Computed values

compound, system, method, mean electron effective mass [m_e]
baddeleyite-type hafnium(IV) oxide, "(001) biaxial strain, ε = -0.75%", GGA-PBEsol, 1.23